With PBEsol on HSE06 geometries, we obtain for a nearest-neighbor O_N–Si_Al pair in aluminum nitride (AlN) (charge -1, spin 1/2, about Cs symmetry, nucleus: Al with 4 N at 1.87 to 1.91 Å, 5.13 Å from the atom with the most spin, mean of 2 alike) (remark: the isotropic part lacks core polarization) an a_iso(²⁷Al) of 22.8 MHz and a ²⁷Al anisotropic hyperfine constant b (A∥ = a + 2b) of 0.80 MHz.

Calculations on C on Al's site next to La on Al's site in alpha-Al2O3 [R-3c] (charge 0, spin 1/2, about C1 symmetry, nucleus: Al with 6 O at 1.83 to 1.98 Å, 2.67 Å from the atom with the most spin) with r2SCAN on HSE06 geometries (remark: the isotropic part lacks core polarization) yield an a_iso(²⁷Al) of 28.9 MHz and a ²⁷Al anisotropic hyperfine constant b (A∥ = a + 2b) of 2.19 MHz.